At the r2SCAN meta-GGA level, Sc2GaTe (C2/m) shows a formation energy from the elements of -0.85 eV per atom.